Formula, System, Method, Remark, "ε_r^S (static, mean)", Lowest principal static dielectric constant at constant strain, Intermediate principal value of the clamped static dielectric tensor, "Largest principal low-frequency dielectric constant, clamped (fixed strain)"
tetragonal P42/nmc ZrO₂ co-doped with Ta on 6.25% of cation sites and N on 3.12% of anion sites, "σ = 0, single SQS configuration, Zr₃₀Ta₂O₆₂N₂", GGA-PBEsol, the same calculation in r2SCAN+rVV10 missed its lab check, 67.1, 20.9, 66.6, 113.7